Simulation summary

PdPtIn2 [Fm-3m], on the lattice of PdNiIn2 by DFT (PBEsol) (remark: without LO-TO splitting) -> highest optical phonon frequency at Γ 170 cm⁻¹
Ru2Pt3 [R-3m], +1.6% biaxial strain in the (0001) plane by DFT (r2SCAN) (remark: without LO-TO splitting) -> highest optical phonon frequency at Γ 262 cm⁻¹
WTa₄ [No. 166], on the lattice of V4W by PET-OMat-S (machine-learned potential) (remark: without LO-TO splitting) -> highest optical phonon frequency at Γ 248 cm⁻¹
TiAg [Pmma] by MACE-MPA-0 (machine-learned potential) (remark: without LO-TO splitting) -> highest optical phonon frequency at Γ 191 cm⁻¹